Calculated properties

| crystal | space group | case | functional | remark | result |
|---|---|---|---|---|---|
| orthorhombic ScPd4Au | #65 | - | r²SCAN | - | heat of formation -0.63 eV/atom |
| Y2MnNiO6 | #12 | neutral Mn-on-Y antisite, 40-site supercell, all Δμ = 0 relative to the elemental phases | PBEsol | - | defect formation energy 6.20 eV |
| orthorhombic SrCaSeS3 | #39 | - | PBEsol | - | bulk modulus K 55 GPa |
| tetragonal ZrTiZnGa | #119 | - | PET-MAD-S 1.6 (machine-learned potential) | - | arithmetic mean of the Voigt and Reuss shear moduli 53.92 GPa; polycrystalline Young's modulus (Hill) 138.2 GPa; C11 166.6 GPa; C12 65.53 GPa; C13 78.66 GPa; C33 170.1 GPa |
| monoclinic ordered PdGe0.5Si0.5 | #4 | (100) surface, t_film = 14.8 Å | LDA | - | electronic DOS in a window of about ±0.2 eV centered on the Fermi energy 0.350 states/eV per atom |
| MgZnO2 | P3m1 | neutral He interstitial, 36-atom cell, from the pure elements | PBEsol | - | defect formation energy 1.04 eV |
| orthorhombic TiTa5W6 | #71 | - | MACE-MPA-0 (machine-learned potential) | - | volume per atom 17.0 Å³ per atom |
| tetragonal TaW2Re4 | #107 | - | r²SCAN | - | volume per atom 15.6 Å³ per atom |
| SrIn5 | P6/mmm | (10-10) surface, 4.5 Å film | r2SCAN+rVV10 | - | surface energy 0.71 J m-2 |
| Pd3In7 | Im-3m | Bi substituting for Pd, 1 in 12 | r²SCAN | - | electronic DOS in a window of about ±0.4 eV centered on the Fermi energy 0.277 states/eV per atom |
| orthorhombic bismuth indate | #62 | - | PBEsol+D3 | - | computed electronic band gap 2.31 eV |
| NaTaOCl4 | - | atomically thin sheet | SCAN | - | conduction band minimum below the vacuum level 4.97 eV |
| trigonal In2GeSTe2 | #156 | - | HSE06 | - | computed electronic band gap 0.00 eV |
| rhombohedral In3GaAl3N7 | #160 | neutral missing In atom (VIn) (site 2 of 3), periodic cell with 42 atoms | r²SCAN | - | average outward displacement of the defect's nearest neighbors 0.048 angstrom; max. displacement of host atoms 0.172 angstrom |
| AlVO4 | Fd-3m | - | HSE06 | doubtful: the cells may differ in a second way, such as a distortion that only some of them made, so their differences needn't come from the stated change | computed electronic band gap 4.47 eV |
| trigonal Sr2PtIn6 | #164 | - | HISS+SOC | - | computed electronic band gap 0.00 eV |
| cubic PdAl | #198 | As on the Pd site (AsPd), 1 of 16 replaced | r2SCAN+SOC | - | electronic DOS in a window of about ±0.4 eV centered on the Fermi energy 0.214 states/eV per atom |
| SrPo | Fm-3m | - | HSEsol | - | computed electronic band gap 2.17 eV |
| RbNa5As2 | P3m1 | - | LDA | - | optical reflectivity at a wavelength of 589 nm 38.45 %; real refractive index (589 nm) 3.163; imaginary refractive index (589 nm) 1.796; real refractive index (193 nm) 0.620; imaginary refractive index (193 nm) 1.248 |
| monoclinic Nb4Ru5Co | #12 | - | PET-OMat-S (machine-learned potential) | - | heat of formation -0.17 eV/atom |
| Ge3Te4 | - | thin (001)-oriented layer, ~12 Å thick, outermost Te replaced by S | PBEsol | - | mean nearest-neighbour (NN) spacing 2.687 angstrom; thickness d from the bottommost to the topmost atom 9.020 angstrom; nearest-neighbour separation between a substitutional atom and the host film 2.454 angstrom |
| monoclinic LiFePb2O6 | #15 | - | HSE06 | not the ground state | largest on-site spin moment 4.132 μ_B |
| monoclinic Sc4GeTe4 | #12 | (110) surface, t_film = 15.1 Å | HSE06 | doubtful: it includes the strain energy of another functional's geometry | surface energy 0.99 J m-2 |
| tetragonal RuRh8 | #139 | - | WC | - | computed electronic band gap 0.00 eV |
| hexagonal Hf4AuSnN2 | #187 | neutral antisite Hf on the Au sublattice (HfAu), periodic cell with 32 atoms | HSE12 | - | electronic DOS in a window of about ±0.4 eV centered on the Fermi energy 0.311 states/eV per atom |
| tetragonal Ca2Sn2SeS3 | #139 | - | MS2 | doubtful: it includes the strain energy of another functional's geometry | heat of formation -1.35 eV/atom |
| trigonal Hf5ZrC4N2 | #156 | neutral antisite C on the N sublattice (CN) (site 1 of 2), 48-site supercell, all Δμ = 0 relative to the elemental phases | SCAN+rVV10 | doubtful: it includes the strain energy of another functional's geometry | defect formation energy 1.91 eV |
| Mg2ScTi3S8 | R-3m | neutral Ti vacancy, 28-atom cell, from the pure elements | N12 | doubtful: it includes the strain energy of another functional's geometry | defect formation energy 3.40 eV |
| HgZn3S2Se2 | P3m1 | - | optB88-vdW | - | computed largest energy gap near the Fermi level 0.248 eV; computed highest occupied to lowest unoccupied eigenvalue gap 0.248 eV |
| LaIrPdSb2 | Cmme | Pb substituting for Sb (4-fold site), 1 in 12 | r²SCAN | - | unit-cell edge length a 6.554 angstrom; unit-cell parameter b 6.568 angstrom; unit-cell edge length c 10.47 angstrom; mean dopant–neighbour distance over the 4 closest atoms 2.708 angstrom; lattice volume change on a per-atom basis 0.502 % |
| hexagonal BaPdTe | #194 | - | HSEsol | - | computed largest energy gap near the Fermi level 0.611 eV; computed highest occupied to lowest unoccupied eigenvalue gap 0.611 eV |
| trigonal potassium bismuth sulfide | #164 | neutral missing K atom (VK), 36-site supercell, all Δμ = 0 relative to the elemental phases | MACE-MPA-0+D3(BJ) (machine-learned potential) | - | defect formation energy 2.50 eV |